Computed values

PET-MAD-S 1.6 (machine-learned potential) run on Hf4CN3 (Cmmm, orthorhombic), +1% biaxial strain parallel to (001), zero out-of-plane strain finished: elastic strain energy = 3.884 meV/atom, mean in-plane stress (negative in compression) = 5.122 GPa
MACE-MPA-0 (machine-learned potential) run on VSiC2 (P63mc, hexagonal), under uniaxial strain of -1.5% in the [1-100] direction finished: elastic strain energy = 1.796 meV/atom, uniaxial stress σ (positive in tension) = -3.376 GPa
PET-OMAD-S (machine-learned potential) run on MgZn5O6 (P-4m2, tetragonal), under uniaxial strain of +1.5% in the [100] direction finished: elastic strain energy = 0.900 meV/atom, uniaxial stress σ (positive in tension) = 1.625 GPa
DFT (PBEsol) run on Co4GeSi3 (R3, rhombohedral), -2.25% biaxial strain parallel to (0001), zero out-of-plane strain finished: elastic strain energy = 19.62 meV/atom, mean in-plane stress (negative in compression) = -13.54 GPa
PBE+D3(BJ) run on InGaTe2 (P-6m2, hexagonal), -0.8% (0001) biaxial strain finished: elastic strain energy = 1.112 meV/atom, mean in-plane stress (negative in compression) = -0.602 GPa
PBE+D3(BJ) run on BiSbSeTe2 (Cm, monoclinic), under uniaxial strain of -2.4% in the [100] direction finished: elastic strain energy = 1.914 meV/atom, uniaxial stress σ (positive in tension) = -0.841 GPa
Stillinger-Weber (force field) run on Zn2STe (P3m1), +1.12% shear strain between [1-100] and [11-20] finished: elastic strain energy = 0.404 meV/atom, shear stress component = 0.471 GPa
PET-OMat-S (machine-learned potential) run on Ni3Sn2Sb2 (Cm, monoclinic), -0.8% (001) biaxial strain finished: elastic strain energy = 1.078 meV/atom, mean in-plane stress (negative in compression) = -1.181 GPa